Computed values

With r²SCAN, we obtain for an O atom (neighbours Ga at 1.87 Å (which has 4 O), In at 2.09 Å (6 O), In at 2.12 Å (5 O)) in low-density non-crystalline InGaZnO4 (mass density 4.75 g/cm³) (quenched sample no. 5, free of defects) (remark: not checked against measurements; a learned potential made the glass) an initial-state O 1s core-level binding energy shift relative to the O average in the defect-free film of -0.36 eV.